polar orthorhombic ZrO₂ (space group 29) with cation-site Ba at 3.12% and compensating O vacancies on 1.56% of the O sublattice (epitaxially strained to the (001) plane of the polar phase at 0% biaxial strain, in its own lowest-energy orientation, single Zr₃₁BaO₆₃ SQS) was studied in r²SCAN+rVV10 (remark: not checked against measurements), where its relative energy (polar Pca2_1 film = 0) equals 0.0 meV per formula unit. tetragonal (P42/nmc) Hf0.5Zr0.5O2 with Ca on 3.12% of the cation sites and compensating vacancies on 1.56% of the O sites (clamped to the polar phase's (001) plane at -2% biaxial strain, in its own lowest orientation, one quasi-random Zr16Hf15CaO63 cell) was studied in HSE06 on r²SCAN+rVV10 geometries (remark: the same calculation in r2SCAN+rVV10 missed its lab check), where its relative energy (polar Pca2_1 film = 0) equals 27.5 meV per formula unit.